{"compound": "gaseous RhCp(vtms)⁺", "system": "doublet, cation of: (cyclopentadienyl)(vinyltrimethylsilane)rhodium", "method": "ωB97X-D3(BJ)", "Hirshfeld partial charge on rhodium [e]": 0.43, "cyclopentadienyl Hirshfeld charge q(Cp) [e]": 0.27, "Hirshfeld charge on the vinyltrimethylsilane ligand [e]": 0.30, "integrated spin density on the Rh atom (Hirshfeld partitioning)": 0.57, "Hirshfeld spin population of the cyclopentadienyl (Cp) group": 0.26, "Hirshfeld spin population on the vinyltrimethylsilane ligand": 0.17}
{"compound": "near-interface N_O in an a-HfO2/a-InGa3Zn2O8 stack", "system": "d = 1.1 Å from interface 1 into a-HfO2, local coordination 3 × Hf", "method": "HSE06", "remark": "one site in one model", "integrated spin density in charge state 0 [Bohr magnetons]": 1, "minimum bond length at the N atom (N–Hf bond), charge state 0 [Å]": 2.091, "intrinsic atomic orbital (IAO) partial charge of N in charge state 0 [e]": -0.68, "largest atomic Hirshfeld spin population, on N, charge state 0 [Bohr magnetons]": 0.74}
{"compound": "anatase TiO2", "system": "zinc interstitial (Zn_i), at the global minimum of its migration energy profile", "method": "HSE06", "remark": "not checked against measurements", "Ω_rel for q = +2 with E_F at the valence-band maximum [Å^3]": 8.0, "relaxation volume of the defect with charge +2, electron chemical potential at the CBM [Å^3]": 7.6}
{"compound": "4H-SiC", "system": "chlorine-scandium pair (Cl_C–Sc_Si), 4H polytype, charge +1, spin 1/2, on the quasi-cubic site of C and the quasi-cubic site of Si, about Cs symmetry, nucleus: Sc with 4 C at 2.06 to 2.36 Å and 1 Cl at 2.49 Å, part of the defect, 4.11 Å from the atom with the most spin", "method": "DD-PBE0 on HSE06 geometries", "net unpaired spin inside the atomic Voronoi polyhedron [electrons]": 0.003}
{"compound": "initially bare Si(100), with buckled dimers (p(2×2)), after adsorbing 1.7 N per nm²", "system": "1.18 nm² cell", "method": "r2SCAN+rVV10", "remark": "a rebuilt layer, which a real surface needn't reach", "broken back-bond count per simulation cell": 3}
{"compound": "encounter complex of the gas-phase protolysis Ti(N(CH3)2)4 + H2O2 → Ti(N(CH3)2)3(OOH) + HN(CH3)2", "system": "spin multiplicity 1", "method": "PBE0-D3(BJ)//ωB97X-D3(BJ)", "remark": "not checked against measurements", "relative enthalpy at 298 K (vs. separated reactants) [kJ mol⁻¹]": -34.5}
{"compound": "amorphous In-Ga-Zn oxide (In:Ga:Zn = 3:2:1)", "system": "O atom (bonded to 1 In, 1 Ga and 2 Zn at 1.90 to 2.11 Å), defect-free, quenched sample 6", "method": "HSE06 on r2SCAN geometries", "remark": "such values missed their lab check; a learned potential made the glass", "¹⁷O C_Q [MHz]": 2.70}
{"compound": "silicon-rich amorphous SiN:H containing 13 at.% hydrogen (modeled as Si52N56H16)", "system": "reaction Si-H + H2 → Si-H + H2 of one molecule with one Si-H bond, one typical 1.48 Å Si–H bond, bonded neighbours: 1 H and 3 N for the target Si, 1 Si for the outgoing H", "method": "r2SCAN+rVV10", "remark": "barely checked against measurements; the glass is a bond-switching model; other bonds change too; probably about 0.2 eV too low, to judge by coupled cluster on molecules", "saddle-point energy (isolated molecule + pristine glass taken as zero) [eV]": 2.42, "activation energy E_a from the lowest-energy pre-reaction state at the bond [eV]": 2.52}
{"compound": "alpha-Al2O3", "system": "carbon-magnesium pair (C_Al–Mg_Al), charge +3, C1 symmetry, local vibrational mode: the 2nd highest of 3", "method": "RPBE at r2SCAN's lattice", "remark": "its lab check passed, but had no case like this; the ground state's spin is unsure", "harmonic wavenumber ν̃ [cm⁻¹]": 1334}
{"compound": "entrance-channel complex of the gas-phase Ru(OH)2F3 + H2O → Ru(OH)3F2 + HF protolysis", "system": "S = 1/2", "method": "ωB97X-D3(BJ)", "interatomic distance R(Ru-F) for the bond cleaved during the reaction [Å]": 1.93, "ruthenium-fluorine bond order from Mayer analysis for the bond that the reaction breaks": 0.69, "interatomic distance R(H-O) for the bond cleaved during the reaction [Å]": 0.98, "hydrogen-oxygen bond order from Mayer analysis for the bond that the reaction breaks": 0.95, "distance between the Ru and O atoms that become bonded in the reaction [Å]": 3.52, "MBO of the Ru–O bond that forms in the reaction": 0.00}
{"compound": "gaseous BBr3(py)", "system": "name: tribromo(pyridine)boron", "method": "G0W0@ωB97X-D3(BJ)//ωB97X-D3(BJ)", "remark": "not checked against measurements", "E_B of occupied level 24 (numbered from the HOMO, degenerate levels grouped) [eV]": 31.2}
{"compound": "dissociation of adsorbed Si3H8 into adsorbed SiH3SiHSiH3 and adsorbed H on Ni-terminated δ-Ni2Si(100), axes ordered b < a < c, at a CO precoverage of 5.7 nm⁻²", "system": "surface cell area 1.05 nm²", "method": "harmonic transition-state theory on optB88-vdW//rev-vdW-DF2", "remark": "the same calculation in rev-vdW-DF2 missed its lab check on clean surfaces' barriers; the layer rearranges into a higher form than its reference, and a lower one may exist; an adsorbate has partly split", "log10 of the reverse rate coefficient in s⁻¹ per surface site at 300 °C, for unit coverages of the reacting species": 7.1}
{"compound": "excess chlorine atom in a-Ti35Al15N50", "system": "single cell, highest saddle of the easiest percolating path, neighbours Al 2.14, Ti 2.32, Ti 2.36, Ti 2.63 Å, no ZPE", "method": "RPBE on rescaled r2SCAN geometries", "remark": "not checked against measurements; the glass itself settled at a saddle, which makes this unsure; a cell of the glass isn't fully settled; the settled glass's own saddles weren't calculated, which makes the barrier unsure; one hop may have a higher saddle; an unconverged hop may be higher; for H in metallic glasses such barriers are mostly above the measured ones; a learned potential made the glass", "activation energy Q_p for permeation from gaseous Cl2 on a per-atom basis [eV]": 2.19}
{"compound": "hafnium oxide HfO2", "space_group": "Pca21, orthorhombic", "system": "zirconium at the hafnium position (Zr_Hf), charge -1, spin 1/2, about C1 symmetry, nucleus: Hf with 7 O at 2.04 to 2.27 Å, 3.52 Å from the atom with the most spin", "method": "HSE06", "remark": "hardly checked against measurements for such a metal; the electron may be partly the host's own; the isotropic part lacks core polarization", "smallest-magnitude principal value of the ¹⁷⁷Hf hyperfine tensor [MHz]": 14.8, "principal component of A(¹⁷⁷Hf) with the second-largest magnitude [MHz]": 15.6, "principal component of A(¹⁷⁷Hf) with the largest absolute value [MHz]": 16.4}
{"compound": "argutite (GeO2)", "system": "germanium vacancy (V_Ge), M_tot = 2 μ_B at q = 0, M_tot = 1 μ_B at q = -1", "method": "HISS + one-dimensional multiphonon theory with HSE06 coupling", "remark": "the same atoms are lower as another defect; such values missed their lab check badly, and real capture can be far faster", "direct non-radiative multiphonon capture cross-section for electrons at 300 K, defect initially in charge state 0 [cm²]": 2.7e-20}
{"compound": "single-layer NbOI2-type NbOClI in which Cl and I occupy alternate bridge sites and each short metal pair straddles a bridging Cl", "system": "clamped-lattice coherent switching, path coordinate s taken over all atoms", "method": "r2SCAN+rVV10", "remark": "not checked against measurements", "metal polar displacement along the M–O chain axis at s = 0.04 Å on the switching path [Å]": 0.10, "metal polar displacement along the M–O chain axis at s = 0.07 Å on the switching path [Å]": 0.08, "metal polar displacement along the M–O chain axis at s = 0.12 Å on the switching path [Å]": 0.05, "metal polar displacement along the M–O chain axis at s = 0.17 Å on the switching path [Å]": 0.02, "metal polar displacement along the M–O chain axis at s = 0.22 Å on the switching path [Å]": 0.00}
{"compound": "hafnium zirconium oxide HfZrO4", "space_group": "Pc, monoclinic", "system": "lanthanum at the hafnium position (La_Hf), polar orthorhombic phase, Hf and Zr in alternate (001) planes, charge +1, spin 1, about C1 symmetry, nucleus: Zr with 7 O at 2.03 to 2.28 Å, 8.3 Å from the atom with the most spin", "method": "DD-PBE0 on HSE06 geometries", "remark": "a lower, rearranged state exists; the defect's images may have set the spin's place", "⁹¹Zr nuclear quadrupole coupling constant (NQCC) [MHz]": 23.9, "net unpaired spin inside the atomic Voronoi polyhedron [electrons]": 0.008}
{"compound": "PtF4⁻ + F dissociation channel of electron attachment to an isolated PtF5 molecule", "method": "CCSD(T)//ωB97X-D3(BJ)", "remark": "not checked against measurements", "E_th (thermochemical, 0 K) [eV]": -4.06}
{"compound": "bilayer of MoSiGeN4 (N-Si-N-Mo-N-Ge-N from the bottom) in AbBcBbA AbBcBbA stacking", "system": "site letters run upward through the stack, cations lowercase and anions uppercase", "method": "HSE06-D3(BJ) on r2SCAN+rVV10 geometries", "remark": "not checked against measurements", "out-of-plane potential difference (top minus bottom, in vacuum) [mV]": -1055.9}
{"compound": "amorphous multicomponent oxide with In, Ga and Zn cations in a mole ratio of 1:4:1", "system": "O atom (bonded to 2 In and 1 Ga; 2.60 Å from the defect) at interstitial H (charge -1; as a hydroxyl; nearest metals Ga at 2.4 Å, Ga at 2.5 Å, In at 2.5 Å, Ga at 3.3 Å and Ga at 3.5 Å)", "method": "r²SCAN", "remark": "not checked against measurements; a learned potential made the glass; the structure isn't a minimum in HSE06; metals trap two of the electrons, and in HSE06 such forms are almost never as stable as charge +1; includes a lasting rearrangement of the glass; without the cell's charged background, about 0.2 eV higher per unit of positive charge; with the core hole its sign may differ", "O 1s XPS binding energy shift (initial-state approximation) referenced to the mean of all O sites in the defect-free film [eV]": -0.46, "O 1s binding energy shift without final-state effects, relative to the same atom in the absence of the defect [eV]": -0.16}
{"compound": "SiH3CH3* → CH3* + SiH3* on the (100) face of CoSi, Co/Si-terminated, with 8.5 Cl nm⁻² preadsorbed", "system": "surface cell area 1.17 nm²", "method": "RPBE//rev-vdW-DF2", "remark": "the surface itself rearranges; the saddle has no imaginary mode on a rigid slab; the layer rearranges into a higher form than its reference, and a lower one may exist; the reactant is unbound in this method, so this means little", "barrier height from the adsorbed reactant to the transition state [eV]": 3.97}
{"compound": "diffusion of the pair of substitutional Ru and a vacancy on Rh sites along the Σ3 (112)[1-10] symmetric tilt grain boundary in CsCl-type RhAl", "method": "RPBE", "remark": "not checked against measurements", "segregation energy referenced to the identical defect in bulk RhAl (negative values favor segregation) [eV]": -0.03}
{"compound": "wet-etch step in which H3PO4 in water breaks the Si-O bond of the SiO2 cluster model Si(OH)F2-OSiH3", "system": "with 2 extra explicit water molecules and 1 M etchant, via an associative route", "method": "ωB97M-V/C-PCM//B3LYP-D4", "remark": "this method missed its lab check", "effective activation Gibbs energy at 25 °C (maximum rise above the lowest preceding minimum, reactants included) [kJ mol⁻¹]": 48.2, "common logarithm of the transition-state theory (TST) rate per bond per second in 1 molar etchant at 25 °C": 4.3}
{"compound": "C", "space_group": "Fd-3m, cubic", "system": "sulfur–vacancy pair (S_C–V_C), charge -1, spin 1/2, about D3d symmetry, nucleus: C with 4 C at 1.54 to 1.55 Å, 3.18 Å from the atom with the most spin, mean of 6 alike", "method": "PBEsol on HSE06 geometries", "¹³C isotropic hyperfine parameter a_iso [MHz]": 7.52, "¹³C anisotropic hyperfine parameter b (A∥ = a + 2b) [MHz]": 0.47, "net unpaired spin inside the atomic Voronoi polyhedron [electrons]": 0.004}